First-principles data

Ag at the bcc Mo Σ17 (530)[001] symmetric tilt grain boundary, replacing Mo at the most compressed boundary site, coverage of one solute atom per 0.87 nm² by r²SCAN (remark: this method missed its lab check) → solute binding energy relative to a substitutional site in bulk Mo, negative if bound -0.38 eV